Calculated properties

formula & space group & system & method & result \\
\hline
ZnRb$_2$GeSe$_4$ & I-42m & selenium-site phosphorus (PSe), 1/16 substitution & r²SCAN & net spin magnetization integrated over the cell 1 μB; largest atomic spin magnetic moment 0.442 μB \\
Cd$_2$BeO$_3$ & Cmc2$_1$ & - & PBEsol & lowest optical phonon frequency at Γ (imaginary shown as negative) 73.52 cm^-1 \\
Pb$_4$Zr$_3$TiO$_{12}$ (PZT 75/25) & Cm & oxygen-site sulfur (SO) (site 2 of 7), 8.33% S doping & HSE06 & a-axis lattice constant 11.13 Å; cell parameter along the b axis 11.15 Å; c-axis length 5.203 Å; avg. dopant–NN distance (2 neighbors) 2.605 Å; change in average atomic volume 13.77 % \\
AlAu$_5$Ca & I-4m2 & - & SCAN+rVV10 & electronic density of states near the Fermi level (within about 0.4 eV) 0.320 states/eV per atom \\
InTe (indium monotelluride) & I4/mcm & indium-site gadolinium (GdIn) (4-fold site), 1/16 substitution & PBEsol & a-axis lattice constant 8.277 Å; c-axis length 7.150 Å; avg. dopant–NN distance (4 neighbors) 2.971 Å; change in average atomic volume 0.318 % \\
AuPt$_9$Nb$_2$ & P4/mmm & - & r²SCAN & electronic density of states near the Fermi level (within about 0.4 eV) 0.474 states/eV per atom \\
rhombohedral potassium niobate & - & niobium-site cadmium (CdNb), 1/7 substitution & r²SCAN & net spin magnetization integrated over the cell 3 μB; largest atomic spin magnetic moment 0.462 μB \\
(110) CuMoTi$_2$ surface & Fm-3m & slab thickness = 4.3 Å & HSEsol & work function φ 4.3 eV \\
LiEuPSe4 & Ama2 & neutral Li-on-P antisite, 28-atom cell & PBEsol & mean outward NN displacement Δr around the defect 0.259 Å; maximum host-atom displacement Δr$_{max}$ 1.161 Å \\
(100) Ti$_5$Te surface & Cmmm & slab thickness = 8.1 Å & r²SCAN+SOC & electronic density of states near the Fermi level (within about 0.2 eV) 1.393 states/eV per atom \\
CuLaMg$_4$ & P-62m & magnesium-site tin (SnMg) (next to 2 Cu, 2 La and 8 Mg), 1/24 substitution & HSE03 & electronic density of states near the Fermi level (within about 0.4 eV) 0.479 states/eV per atom \\
Si$_6$CGe$_5$ & Pm & neutral silicon vacancy (VSi) (site 2 of 6), supercell size: 24 atoms & GFN1-xTB (tight binding) & electronic density of states near the Fermi level (within about 0.4 eV) 0.366 states/eV per atom \\